Computed values

In$_{2}$CuSe$_{3}$Br in P1, no. 1; HSE06; calculated E$_{g}$ 1.57 eV
TaSi31 in Cm; r2SCAN; calculated E$_{g}$ 0.17 eV
VCu$_{3}$Te$_{2}$Se$_{2}$ in Cmm2, no. 35; HSE06; calculated E$_{g}$ 1.21 eV
holmium copper silicide Ho$_{2}$CuSi$_{3}$ in Fmmm, no. 69; r2SCAN (remark: 4f levels left out); calculated E$_{g}$ 0.00 eV
Rb3InAs2 in Ibam; G0W0 with spin-orbit coupling; calculated E$_{g}$ 1.32 eV
SrNd2Al2O7 in I4/mmm; HSE06 (remark: 4f levels left out); calculated E$_{g}$ 4.82 eV
Ir$_{3}$Ag$_{7}$ intermetallic in Cmmm, no. 65; r2SCAN; calculated E$_{g}$ 0.00 eV
W$_{8}$Ti$_{8}$AuTl$_{7}$O$_{40}$F$_{8}$ in Cm, no. 8, no spin; r2SCANh; calculated E$_{g}$ 3.09 eV
silicon(II) sulfide (SiS) in Pnma, no. 62; HSE06; calculated E$_{g}$ 0.00 eV
MgNi$_{2}$Bi$_{4}$ intermetallic in Cmcm, no. 63; HSE06 with spin-orbit coupling; calculated E$_{g}$ 0.00 eV
ordered GaAs$_{0.25}$P$_{0.75}$ in Amm2, no. 38; HSE06; calculated E$_{g}$ 2.01 eV; vs lab value: GaAs0.25P0.75 (alloy, F-43m): band gap = 2.12 eV (300 K, indirect, single-crystal epitaxial film, optical measurement)
Sr$_{5}$Si$_{2}$N$_{6}$ in C2/c, no. 15; HSE06; calculated E$_{g}$ 2.52 eV
SrMn2F6 in P-31m; r2SCANh; calculated E$_{g}$ 3.97 eV
Li$_{2}$KBO$_{3}$ in Pmmn, no. 59; r2SCAN; calculated E$_{g}$ 4.89 eV
barium lanthanum oxide Ba$_{3}$La$_{4}$O$_{9}$ in Cc, no. 9; HSE06; calculated E$_{g}$ 5.09 eV
arsenopyrite-type RuSbS; r2SCAN+rVV10; calculated E$_{g}$ 1.07 eV